With r²SCAN on r²SCAN+rVV10 geometries, we obtain for a surface O atom (bonded to Hf, and to Si of the adsorbate; accepting an H bond from O; level with the adsorbate-free surface's top heavy atom) beside the adsorbed product of the step O-Si(OEt)3* + H2O → O-Si(OH)(OEt)2* + EtOH (earlier: Si(OEt)4 binds at O-H and loses OEt as EtOH) on hydroxylated (1̄11) surface of monoclinic HfO₂ with 2.3 terminal and 2.3 bridging OH groups per nm² (coverage 0.76 × 10¹⁴ cm⁻²) (remark: the product may have lower forms) a Bader charge of O (ground state) of -1.48 e and a Bader charge of O (with the core hole, counting its charge) of -0.85 e. Calculations on the Si_Al-La_Al complex in corundum (Al₂O₃) (in the q = +1 charge state) with DFT-r2SCAN yield a Bader charge of O (mean over 3 atoms 1.5 Å from the defect's centre) of -1.62 e, a Bader charge of O (mean over 3 atoms 2.8 Å from the defect's centre) of -1.57 e, a Bader charge of O (mean over 3 atoms 2.9 Å from the defect's centre) of -1.66 e, a Bader charge of Al (mean over 3 atoms 3.0 Å from the defect's centre) of 2.51 e, a Bader charge of O (mean over 2 atoms 3.5 Å from the defect's centre) of -1.67 e and a Bader charge of O (mean over 3 atoms 4.2 Å from the defect's centre) of -1.66 e. Calculations on a surface O atom (bonded to H and 2 Zr, and to Zr of the adsorbate; level with the adsorbate-free surface's top heavy atom) beside the adsorbed product of the step O-H* + ZrCp(NMe2)3 → O-Zr(C5H5)(NMe2)2* + HNMe2 on hydroxylated monoclinic ZrO2(001), with 7.5 bridging OH per nm² (coverage 0.93 per nm²) with r²SCAN on r²SCAN+rVV10 geometries (remark: the product may have lower forms) yield a Bader charge of O (ground state) of -1.37 e and a Bader charge of O (with the core hole, counting its charge) of -0.88 e. With r²SCAN on r²SCAN+rVV10 geometries, we obtain for a surface O atom (bonded to H and Si, and to Y of the adsorbate; donating an H bond to O; level with the adsorbate-free surface's top heavy atom) beside the adsorbed product of the step O-Y(MeCp)2* + O3 → O-Y(MeCp)(MeCpO3)* (earlier: Y(MeCp)3 binds at O-H and loses MeCp as MeCpH) on α-cristobalite SiO₂(101) slab with single (Q3) silanols at a coverage of 4.9 nm⁻² (coverage 0.61 × 10¹⁴ cm⁻²) (remark: the product may have lower forms) a Bader charge of O (ground state) of -1.48 e and a Bader charge of O (with the core hole, counting its charge) of -1.05 e.